[DFT (PBEsol)] As1 Fe2 Li2 P1 (space group P4mm): lattice parameter a = 3.701 Å, density = 4.686 g cm⁻³, mean nearest-neighbour (NN) spacing = 2.369 Å, mean bond length at the As site for 4-fold coordination = 2.319 Å
[DFT (PBEsol)] Ge1 Ir1 Mn2 (space group F-43m), Sb_{Ge}, dopant: Sb, 25%: lattice parameter a = 5.917 Å, average of the 8 shortest interatomic distances from the doping site = 2.624 Å, ΔV/V (per-atom volumes) = 3.253 %
[DFT (PBE)] Cu2 Sc1 (space group I4/mmm), Li_{Cu}, on 1 of 18 sublattice sites: lattice parameter a = 3.311 Å, unit cell dimension c = 8.442 Å, average of the 10 shortest interatomic distances from the doping site = 2.765 Å, ΔV/V (per-atom volumes) = 0.693 %
[DFT-LDA] C1 N1 Nb1 Ti1 (space group P3m1): lattice parameter a = 2.988 Å, unit cell dimension c = 5.187 Å